Simulation summary

- clean Au(111) single-crystal surface, ordered monolayer of the carboxylic acid C7H5F9O2 (R-COOH → RCOO* + ½ H2, R = 1H,1H,2H,2H-perfluorohexyl), 2.29 × 10¹⁴ molecules/cm², 1 per cell: rev-vdW-DF2 (remark: not checked against measurements; without the herringbone reconstruction) energy of reaction per attached molecule starting from the unfunctionalised substrate and the gas (negative if downhill) -0.15 eV, reaction energy per unit area relative to the uncoated surface and gas-phase molecules (negative = favorable) -0.3 eV/nm², substrate work function before coating 5.48 eV